First-principles data

| Compound | Space group | System | Method | Remark | Result |
|---|---|---|---|---|---|
| C15 ZrMo2 | - | vanadium replacing Zr, substitution level 1/8 | PBEsol | - | DOS within ~0.4 eV of E_F 0.684 states/eV per atom |
| RuAsO4 | I4_1md | N_O center (next to 2 As and 1 Ru), substitution level 1/16 | OFR2 | - | DOS within ~0.4 eV of E_F 0.384 states/eV per atom |
| L12 TaIr3 | Pm-3m | - | PBEsol | - | DOS within ~0.4 eV of E_F 0.411 states/eV per atom |
| ZrPt6Sn | P4/mmm | - | vdW-DF3-opt1 | - | DOS within ~0.4 eV of E_F 0.318 states/eV per atom |
| W5Al | C2/m | - | optB88-vdW | - | DOS within ~0.4 eV of E_F 0.550 states/eV per atom |
| Tl4Cr2F2ICl5 | C2/m | - | r²SCAN | - | DOS within ~0.4 eV of E_F 0.122 states/eV per atom; spin polarization near E_F 81.80 %; maximum atom-resolved spin moment 3.245 μ_B; mixing enthalpy with respect to Immm Tl2CrFCl3 and Immm Tl2CrFI3 26.96 meV atom⁻¹ |
| Hf4Zr4CN | C2/m | - | r²SCAN | - | DOS within ~0.4 eV of E_F 0.779 states/eV per atom; Voigt–Reuss–Hill shear modulus 52.51 GPa; VRH Young's modulus 138.4 GPa; highest zone-center phonon frequency of the computed cell 594.0 cm^-1; mixing enthalpy with respect to P-3m1 Hf2Zr2N and P-3m1 Hf2Zr2C -10.22 meV atom⁻¹; Voigt-Reuss-Hill Poisson ratio ν_VRH 0.318 |
| FeRhCo2 | I-4m2 | Ni_Rh center, substitution level 1/8 | PBEsol | - | DOS within ~0.4 eV of E_F 1.403 states/eV per atom; spin polarization near E_F -9.98 %; net magnetic moment of the simulation cell (spin only) 47.68 μ_B; maximum atom-resolved spin moment 2.547 μ_B |
| TiTaNb2C3 | R3m | - | PBEsol | - | DOS within ~0.4 eV of E_F 0.460 states/eV per atom |
| D022 niobium trialuminide | I4/mmm | Cd_Nb center, x_Cd = 11.1% | HSE06 | - | DOS within ~0.4 eV of E_F 0.158 states/eV per atom |
| Ca2PtZn3Ga4 | P-4m2 | - | HSE06 | doubtful | DOS within ~0.4 eV of E_F 0.324 states/eV per atom |
| Li3BaNb4O12 | Im-3 | Ga_Li center, substitution level 1/6 | r²SCAN | - | DOS within ~0.4 eV of E_F 0.143 states/eV per atom |
| BaAu3Si | I4mm | - | optB88-vdW | - | DOS within ~0.4 eV of E_F 0.414 states/eV per atom |
| Y2Sn3Sb | I41/amd | In substituting for Sn (12-fold site), 1 in 12 | r²SCAN | - | DOS within ~0.4 eV of E_F 0.375 states/eV per atom |
| Ba2Pd3Ga4Sn | C222 | Al_Ga center (site 1 of 3), substitution level 1/12 | rev-vdW-DF2 | - | DOS within ~0.4 eV of E_F 0.541 states/eV per atom |
| Nb2RhAl3 | P6_3/mmc | neutral Nb_Al center, 36-site supercell | r²SCAN+D3(BJ)-ATM | - | DOS within ~0.4 eV of E_F 0.540 states/eV per atom |